Compound	Symmetry	Functional	Result
SnNbTe2	P-6m2, no. 187	r²SCAN+rVV10	N(E_F) with SOC 0.52 per eV per atom
La3Ni2Sn2	Immm, no. 71	r2SCAN meta-GGA	N(E_F) with SOC 0.75 per eV per atom
Co2Ni2Ir	C2/m, no. 12	r2SCAN meta-GGA	N(E_F) with SOC 0.83 per eV per atom; E_coh with spin-orbit coupling 4.94 eV/atom
NpAsTe	P21/m, no. 11	r²SCAN+rVV10	N(E_F) with SOC 0.30 per eV per atom
MgMnSbO6	P-31c, no. 163	r²SCAN+U	N(E_F) with SOC 0.48 per eV per atom
MnCu3Au4	Pmma, no. 51	r2SCAN meta-GGA	N(E_F) with SOC 0.29 per eV per atom
TiTa2P	Cmcm	r2SCAN meta-GGA	N(E_F) with SOC 0.49 per eV per atom; E_coh with spin-orbit coupling 6.50 eV/atom
BaAuZn2Ga	Imm2, no. 44	r2SCAN meta-GGA	N(E_F) with SOC 0.43 per eV per atom
Ti3MnIr4	P4/mmm, no. 123	r2SCAN meta-GGA	N(E_F) with SOC 0.71 per eV per atom; E_coh with spin-orbit coupling 6.15 eV/atom
Ca2Ir3PtGa4	P-4m2, no. 115	r2SCAN meta-GGA	N(E_F) with SOC 0.36 per eV per atom
Ti6CrIr5	Cmmm	r2SCAN meta-GGA	N(E_F) with SOC 0.60 per eV per atom; E_coh with spin-orbit coupling 6.10 eV/atom
Mg2Zr3PdPt2Al	Amm2, no. 38	r2SCAN meta-GGA	N(E_F) with SOC 0.56 per eV per atom